Calculated properties

URb2CsF6 (R3) was studied in r²SCAN+U, where its average Bader volume per Cs atom equals 37.5 Å^3, its average Bader volume per Rb atom equals 27.3 Å^3, its average Bader volume per U atom equals 21.5 Å^3 and its average Bader volume per F atom equals 19.1 Å^3. Within r²SCAN+rVV10, As2Se3 (Pnma) is found to have an average Bader volume per As atom of 19.9 Å^3 and an average Bader volume per Se atom of 28.3 Å^3.